When an ultrathin sheet of Sn2NiF6 (P-3) (1 layer thick) is calculated with PBEsol+DMFT, the largest lasting moment of a d shell in the paramagnet is 1.931 μB and the largest instantaneous moment of a d shell is 1.949 μB.

We ran PBEsol+DMFT on the FePdAl2(110) surface (P4/mmm) (d_slab = 4.1 Å) and found that its largest lasting moment of a d shell in the paramagnet is 1.874 μB and its largest instantaneous moment of a d shell is 2.292 μB.

When MoOI4 (I4/m) is calculated with PBEsol+DMFT, the largest lasting moment of a d shell in the paramagnet is 0.185 μB, the largest instantaneous moment of a d shell is 1.758 μB and the mass enhancement of the quasiparticles is 1.083.

We ran PBEsol+DMFT on the MnFe6Al5(010) surface (Cmmm) (d_slab = 6.0 Å) and found that its largest lasting moment of a d shell in the paramagnet is 2.050 μB and its largest instantaneous moment of a d shell is 2.668 μB.

We ran PBEsol+DMFT on Ba2Cu3O5 (Cmmm) and found that its largest lasting moment of a d shell in the paramagnet is 0.363 μB, its largest instantaneous moment of a d shell is 0.909 μB and its mass enhancement of the quasiparticles is 3.220.

We ran PBEsol+DMFT on Sb-site Co (Co_Sb) in tellurantimony (antimony(III) telluride) (1 of 14 replaced) and found that its largest lasting moment of a d shell in the paramagnet is 0.269 μB and its largest instantaneous moment of a d shell is 1.330 μB.

When TiInSn (P2_1/m) is calculated with PBEsol+DMFT, the largest lasting moment of a d shell in the paramagnet is 0.226 μB, the largest instantaneous moment of a d shell is 1.693 μB and the mass enhancement of the quasiparticles is 1.224.

We ran PBEsol+DMFT on Sc2RuIrZn2 (Pm) and found that its largest lasting moment of a d shell in the paramagnet is 0.067 μB, its largest instantaneous moment of a d shell is 1.420 μB and its mass enhancement of the quasiparticles is 1.053.